DFT results

substitutional Zn on the Ga site near the interface of Al2O3 on cation-terminated In0.5Ga0.5As(001) (3.4 Å deep in In0.5Ga0.5As, from interface 1 at its cation-terminated top (001) face bordering Al2O3) was studied in r²SCAN (remark: one site in one model; one charge is only metastable; the same calculation in HSE06 missed its lab check), where its transition level above valence band of In0.5Ga0.5As (+1/-1) equals -0.37 eV.